Calculated properties

4H-SiC [P63mc], Cl on C's site next to P on Si's site, in its lowest form at each charge / HSE06 (remark: a charge isn't stable at this strain; not checked against measurements) / transition level above the valence band top at +2% biaxial strain in the (001) plane (+1/0): 2.304 eV